With a mean-field microkinetic model on optB88-vdW//rev-vdW-DF2 (worse than guessing on published processes), we obtain for thermal atomic layer deposition of Ir on Ir(111) using Ir(CH2CHCH2)3, O2 and CH3OH, pulsed in that order (doses: 10 Pa for 2 s then 100 Pa for 10 s then 100 Pa for 10 s, with 5 s purges) (remark: this model missed its lab check; the precursor already loosens a ligand as it lands; the model has no sink for the precursor's carbon, so any that stays limits growth; self-limited growth) a net Ir growth per cycle (200 °C) of 1.0 atoms/nm².
With PBE0-D3(BJ)//ωB97X-D3(BJ), we obtain for the gas-phase dissociation Rh(EtCp)(C2H4)2 → Rh(EtCp)(C2H4) + C2H4 (remark: not checked against measurements) a bond dissociation energy at 0 K of 1.71 eV.